At the RPBE//rev-vdW-DF2 level, adsorbed CCCHCHCCC on Mo(110) (remark: the same calculation in rev-vdW-DF2 missed its lab check) shows a ΔE_form (ref. CH₄(g) and H₂(g)) of 8.34 eV. According to optB88-vdW//rev-vdW-DF2, adsorbed CH₃C(C)C(C)CH₃ on Ru(10-11) (remark: the same calculation in rev-vdW-DF2 missed its lab check) has a ΔE_form (ref. CH₄(g) and H₂(g)) of 3.77 eV. According to optB88-vdW//rev-vdW-DF2, adsorbed Al(CH₃)F on Rh(111) (remark: the same calculation in rev-vdW-DF2 missed its lab check; some starts fell apart, so it may be short-lived) has a formation energy w.r.t. Al(s) + CH₄(g) + HF(g) + H₂(g) of -2.75 eV. At the DFT (r2SCAN) level, the fluorine-on-oxygen substitutional defect in InGaZnO₄ (amorphous, low density, 5.53 g/cm³) (at an O site originally bonded to Ga at 1.90 Å, Zn at 2.02 Å, In at 2.11 Å, Zn at 2.12 Å, Fermi level at the conduction band minimum, against ½F2 and ½O2) (remark: a learned potential made the glass; not checked against measurements; one site in one model) shows an energy of formation for charge state +1 of -1.05 eV. According to rev-vdW-DF2, IrF adsorbed on Ir(111) already carrying 3.9 CO adsorbates per square nanometre (1.03 nm² cell) (remark: this method missed its lab check on clean surfaces) has a formation energy with Ir(s), HF(g) and H₂(g) as reference states of 1.10 eV and a change in adsorption energy relative to the clean surface (positive = weaker binding) of 0.40 eV.